- Zr6NbN7 in R-3m, -1.5% biaxial strain in the (0001) plane: AM05 N(E) within ~0.4 eV of EF 0.320 states/eV per atom
- RuCo₃Si₈ in C2/m, no. 12: AM05 N(E) within ~0.4 eV of EF 0.405 states/eV per atom
- ordered Mo₅Ge₁.₅Si₁.₅ in Fmm2, no. 42, -0.8% uniaxial deformation along [100]: PBE N(E) within ~0.4 eV of EF 0.690 states/eV per atom, ΔE vs. the undeformed cell 0.954 meV/atom, uniaxial normal stress (compression negative) -2.542 GPa
- HfMoSi in Pnma, no. 62, +4.5% isotropic strain within the (001) plane: LDA (remark: doubtful: the average over energy may be far from the value at the Fermi level itself, and can even change the other way) N(E) within ~0.4 eV of EF 0.463 states/eV per atom
- W2TeS6O3 in Cmmm: r2SCAN N(E) within ~0.4 eV of EF 0.416 states/eV per atom
- RuCuAl2 in Cmmm, -1.5% biaxial strain in the (100) plane, other dimensions held: PBEsol N(E) within ~0.4 eV of EF 0.302 states/eV per atom, average in-plane stress (tensile positive) -6.265 GPa
- RuCoIrPtSi₈ in Pmm2, no. 25, ε_biax = +2.4% in the (001) plane, all other strains zero: PBEsol N(E) within ~0.4 eV of EF 0.338 states/eV per atom
- Ti4Ta3VC8 in C2/m, -2.4% uniaxial strain along [001]: PBE (remark: doubtful: the average over energy may be far from the value at the Fermi level itself, and can even change the other way) N(E) within ~0.4 eV of EF 0.342 states/eV per atom
- NbTi₃O₈ in C222, no. 21, ε_biax = +1% in the (001) plane, all other strains zero: PBE (remark: doubtful) N(E) within ~0.4 eV of EF 0.356 states/eV per atom, spin polarization P close to the Fermi level 26.71 %
- MgMn₄O₈ in R-3m, no. 166, (11-20)-layered antiferromagnetic order: PBEsol (remark: doubtful) N(E) within ~0.4 eV of EF 0.397 states/eV per atom, spin polarization P close to the Fermi level 37.59 %
- C14 TaMn₂, ε_biax = +1.6% in the (0001) plane, all other strains zero: PBEsol N(E) within ~0.4 eV of EF 1.469 states/eV per atom, ΔE vs. the undeformed cell 12.54 meV/atom, average in-plane stress (tensile positive) 9.518 GPa
- Pt₂NiCu₉ in P4/mmm, no. 123, -1% isotropic strain within the (110) plane: PW91 (remark: doubtful) N(E) within ~0.4 eV of EF 0.457 states/eV per atom